r²SCAN+U run on CoK3F6 (space group P-1) finished: average volume per atom = 15.2 Å³/atom